DFT results

1. MoGeSi (space group I4mm, no. 107): GGA-PBE mean atomic volume 14.4 A^3/atom
2. ferroelectric orthorhombic hafnia(100) surface, film thickness 5.2 Å: vdW-DF-cx electron affinity χ 3.24 eV; vs measured: HfO2 (phase not stated): electron affinity = 2.5 eV
3. Ca2N (dicalcium nitride) (space group R-3m, no. 166), (10-11) surface, film thickness 9.1 Å: r²SCAN+D3(BJ) (remark: doubtful: it includes the strain energy of another functional's geometry) surface energy σ 0.84 J/m^2
4. ordered Mg0.625Hg0.375 (space group P63/mcm, no. 193), neutral mercury-on-magnesium antisite defect (5-fold site), supercell of 32 atoms: r²SCAN DOS within ~0.4 eV of EF 0.282 states/eV per atom